At the r²SCAN level, Dy5S7 (space group C2/m) shows a density of 6.32 g/cm³, an energy above competing phases of -1 meV/atom and a states at Fermi level of 0.11 per eV per atom. As measured, it has a density of 6.35 g/cm³.
At the r2SCAN+rVV10 level, Tl2HgSnTe4 (space group I-42m) shows a formation energy of -0.29 eV per atom.
According to r²SCAN, AgF5Mg (space group C2/c) has a volume of 13.3 Å³ per atom.
According to r²SCAN, Rb3IrO4 (space group I4/mmm) has a density of 5.32 g/cm³.